Computed values

| Crystal | Symmetry | System | Method | Remark | Result |
|---|---|---|---|---|---|
| La-substituted AlN in the layered hexagonal phase, kept flat, with La at 8.33% cation-site occupancy | - | clamped to the wurtzite phase's (0001) plane at +2% biaxial strain, one quasi-random Al44La4N48 cell | HSE06 on r²SCAN+rVV10 geometries | not checked against measurements | relative energy (wurtzite film = 0) 318.0 meV per formula unit |
| W | Im-3m | cobalt diffusion via vacancies, on W's site, paired with a vacancy of W | r2SCAN | - | Q_Bader(Co), lowest-energy state -0.12 e; m_Co, lowest-energy state 1.80 Bohr magnetons; defect-induced volume change upon relaxation, lowest-energy state -8.4 Å^3; shortest Co–W interatomic distance in the most stable configuration 2.71 Å |
| splitting of Si(OH)2F-OH at its Si-O bond by HF2⁻ dissolved in water | - | 3 further explicit waters, etchant at 1 mol/L, associative path | ωB97M-V/C-PCM//B3LYP-D4 | this method missed its lab check | free energy of the product complex with respect to the isolated reactants at 25 °C -18.1 kJ/mol |
| beta-SiC | - | substitutional niobium on the carbon site | DD-RSH-CAM | a less sure level; less sure for a partly filled d or f shell; a charge may not be stable | ε(2+/3+) − E_v 0.72 eV; E_c − ε(2+/3+) 1.73 eV; ε(1+/2+) − E_v 0.86 eV; E_c − ε(1+/2+) 1.58 eV |
| wet-etch step in which aqueous OH⁻ breaks the Si-N bond of the SiBN cluster model Si(NH2)3-NHBH2 | - | 3 further explicit waters, etchant at 1 mol/L, associative path | LC-ωPBE-D3(BJ)/SMD//B3LYP-D4 | this method missed its lab check; ωB97M-V's Si-N barriers are far below those from measured etch rates | ΔG‡ at 25 °C (maximum rise in G from the reactants or any prior minimum) 78.2 kJ/mol; log10 of the Eyring rate constant per bond (s⁻¹) at 25 °C and 1 M etchant -0.9 |
| CH2OH adsorbed on Al/Ni-terminated NiAl(110) | - | - | r²SCAN+rVV10//rev-vdW-DF2 | the same calculation in rev-vdW-DF2 missed its lab check | reaction energy to form it from the gases CH4, H2O and H2 1.30 eV |
| aqueous cleavage of the Si-O bond of Si(CH3)3-OSi(OH)3 (a cluster model of a silylated oxide or low-k film) by water (helped by NH3) | - | 3 further explicit waters, etchant at 1 mol/L, direct path with no adduct | r²SCAN-D4/SMD//B3LYP-D4 | this method missed its lab check | ΔG‡ at 25 °C (maximum rise in G from the reactants or any prior minimum) 82.2 kJ/mol; log10 of the Eyring rate constant per bond (s⁻¹) at 25 °C and 1 M etchant -1.6 |
| Al | Fm-3m | N interstitial at the 60° 1/2⟨110⟩ dislocation, Burgers vector 1/2⟨110⟩, line along ⟨110⟩, glide plane (111), one defect per 8.5 Å of line | PBEsol | the same calculation in r2SCAN missed its lab check | segregation energy to the dislocation, sign chosen so that positive means attraction 0.31 eV |
| surface-hydroxylated alpha-Al2O3(0001) with bridged OH groups at an areal density of 15.3 nm⁻² | - | ordered monolayer of the silanetriol C12H28O3Si (O-H* + R-Si(OH)3 → O-Si(OH)2R* + H2O, R = dodecyl), 3.41 molecules per nm², 2 per cell | optB88-vdW on rev-vdW-DF2 geometries | this kind of calculation missed its lab check; such changes were mostly too negative; the silanes aren't cross-linked | work function change upon coating (vacuum level shift, no band bending) 1.32 eV |
| V_O near the a-HfO2/a-In3GaZn2O8 interface | - | 6.0 Å into the amorphous HfO2 from interface 2, total charge 0, reaction: the O vacancy + H2 → 2 H on its cations | r2SCAN | one path at one site in one model; an end point may not be fully relaxed; may include a change elsewhere in the stack; only H's modes are counted; not checked against measurements | ΔZPE of the forward barrier for H -0.103 eV; zero-point energy of the transition state minus that of the reactant state, with deuterium -0.073 eV; zero-point energy correction to the reverse barrier for hydrogen -0.097 eV; ZPVE correction to the reverse reaction barrier with D -0.069 eV; ZPE correction to ΔE_rxn with ordinary hydrogen (protium) -0.005 eV; reaction-energy shift from zero-point motion for ²H -0.004 eV |
| SiOCH, modeled as methylated amorphous SiO2 with 2.8 Si-CH3 and 1.4 OH per nm² | - | MoCl5 adsorbed on a full inhibitor layer of butylphosphonic acid (bound by BuPO3H2 + OH* → PC4H10O3* + H2O; 0.7 per nm²), 1.45 nm² cell | transition-state theory on rev-vdW-DF2//r²SCAN+rVV10 | not checked against measurements; one patch of a glass that a learned potential made; the slab may have a lower form; with estimated vibrations | Arrhenius activation energy E_a,des for desorption of the intact molecule, T = 400 °C 1.28 eV; decadic logarithm of the molecular desorption rate constant in s⁻¹ at 250 °C 5.4; decadic logarithm of the molecular desorption rate constant in s⁻¹ at 400 °C 8.2; decadic logarithm of the molecular desorption rate constant in s⁻¹ at 550 °C 9.9 |
| bare Ir(111) | - | reaction Ta(NMe2)5 → Ta(NMe2)4* + NMe2* (dissociative adsorption), 1.02 nm² cell | rev-vdW-DF2//r²SCAN+rVV10 | not checked against measurements | binding energy before reaction (negative if bound) -1.36 eV; energy change on going from the separated reactants to the product -2.05 eV; reaction energy for the lowest-energy site found, from separated reactants to product -2.42 eV |
| wurtzite GaN | P63mc | interstitial Rh, net spin 2 μB at charge +1 and 1 μB at charge 0 | DD-r²SCAN | such values missed their lab check | vertical photoionisation energy for electron release from charge state 0 2.33 eV; photon energy of vertical emission on hole capture at charge 0, if radiative 1.36 eV |
| the gas-phase reaction ZnH(vinyl) → Zn + C2H4 | - | - | PBE0-D3(BJ) | not checked against measurements | ΔrH(298 K) -29.4 kJ/mol; ΔS(298 K, 1 bar) for the reaction 94 J/(mol K) |
| Si dangling bond (two Si and one O back bonds) near the interface of HfO2 on Si(001) with a SiO2 interlayer | - | 0.5 Å into the Si from interface 4, the lower (001) face of Si against SiO2, total charge 0, reaction: Si-H → bare Si + H in a nearby bond | RPBE | one path at one site in one model; the bonds that change differ from those named; the same calculation in HSE06 missed its lab check | E_a (forward) 2.56 eV; back-reaction barrier, E_b,rev 0.76 eV; ΔE_rxn 1.80 eV |
| SiMe3(OMe) adsorbed on bare C54-TiSi2(001) | - | coverage 0.64 per nm², intact | r²SCAN+rVV10 | the thin slab distorts; the surface is metastable, as it has a lower form; at best metastable, as a reacted form is lower in r2SCAN+rVV10; a bond of the surface opens | Q_Bader(adsorbate), net -0.05 e; work function shift upon adsorption -0.67 eV |